A neutral Ba vacancy in BaMgAuAg in R3m (32-atom cell) was studied in r²SCAN+SOC, where its electronic density of states near the Fermi level (within about 0.4 eV) equals 0.452 states/eV per atom.
The (010) surface of Ga2AlAsSe3 in Cm (3.9 Å film) was studied in DFT (LDA), where its calculated band-gap energy equals 2.44 eV.